First-principles data

| crystal | case | theory | remark | change in adsorption energy from the clean surface (positive if weaker) [eV] |
|---|---|---|---|---|
| CH₃O on (CH₃)₃CN-precovered Mo(110) (2.9 (CH₃)₃CN/nm²) | surface cell area 1.75 nm² | r2SCAN+rVV10//rev-vdW-DF2 | the same calculation in rev-vdW-DF2 missed its lab check on clean surfaces; the clean surface's cell may differ in width | 0.30 |
| CH₂ adsorbed on Ru(0001) precovered with 1.3 cod per nm² | 1.59 nm² cell, cod: 1,5-cyclooctadiene | rev-vdW-DF2 | this method missed its lab check on clean surfaces; the clean surface's cell may differ in width | 0.06 |
| MoO2Br2 adsorbed on Si-terminated Mo3Si(110) precovered with 14.8 H per nm² | 1.35 nm² cell | rev-vdW-DF2 | this method missed its lab check on clean surfaces; the layer rearranges into a higher form than its reference, and a lower one may exist; it may split as it lands | 0.35 |
| Ir(hfac)(CO)2 adsorbed on Ir(211) precovered with 5.5 CH3 per nm² | 1.82 nm² cell, hfac: hexafluoroacetylacetonate | rev-vdW-DF2 | this method missed its lab check on clean surfaces; an adsorbed state may be short-lived | 1.55 |
| Ni(CH₂CHCH₂)₂ adsorbed on the mixed nickel/silicon-terminated (111) face of NiSi already covered with 2.6 N(CH₃)₂ species per square nanometer | surface cell area 1.16 nm² | RPBE//rev-vdW-DF2 | the same calculation in rev-vdW-DF2 missed its lab check on clean surfaces; the layer rearranges into a higher form than its reference, and a lower one may exist; it binds differently on the clean surface | 2.53 |
| Si₃H₈ adsorbate on the CoSi(100) slab with mixed Co–Si termination and a pre-existing Cl adlayer of 8.5 atoms/nm² | surface cell area 1.17 nm² | optB88-vdW//rev-vdW-DF2 | the same calculation in rev-vdW-DF2 missed its lab check on clean surfaces; the surface itself rearranges; it may split as it lands; an adsorbate has partly split; an adsorbed state may be short-lived; it binds differently on the clean surface | 2.59 |